Task: estimate the PBE+D3(BJ) result for YTaBr2Cl6 (P1).
Answer: V/N 29 Å³/atom